The complex formed by a tin substitutional and an interstitial carbon atom (Sn<sub>Si</sub>–C<sub>i</sub>) in Si-I (charge -1, spin 1/2, about Cs symmetry, nucleus: Si with 3 Si at 2.34 to 2.37 Å and 1 Sn at 2.63 Å, 5.78 Å from the atom with the most spin) was studied in HSE06 (remark: probably depends on the cell's size; the isotropic part lacks core polarization), where its isotropic HFCC of ²⁹Si equals -91.8 MHz and its anisotropic part b of the silicon-29 hyperfine interaction (where A∥ = a + 2b) equals -6.08 MHz.

The complex formed by a silicon vacancy defect and an interstitial oxygen atom (Vac<sub>Si</sub>–O<sub>i</sub>) in β-Si<sub>3</sub>N<sub>4</sub> (charge -3, spin 1/2, about Cs symmetry, nucleus: Si with 4 N at 1.62 to 1.79 Å, 4.82 Å from the atom with the most spin) was studied in HSE06 (remark: the isotropic part lacks core polarization), where its isotropic HFCC of ²⁹Si equals -2.37 MHz and its anisotropic part b of the silicon-29 hyperfine interaction (where A∥ = a + 2b) equals -0.28 MHz.

An interstitial iron atom (Fe<sub>i</sub>) in 4H-SiC (4H polytype, charge -1, spin 1/2, about C1 symmetry, nucleus: Si with 4 C at 1.88 to 2.00 Å and 1 Fe at 2.22 Å, 2.22 Å from the atom with the most spin) was studied in PBEsol on HSE06 geometries (remark: the isotropic part lacks core polarization), where its isotropic HFCC of ²⁹Si equals 4.60 MHz and its anisotropic part b of the silicon-29 hyperfine interaction (where A∥ = a + 2b) equals -3.75 MHz.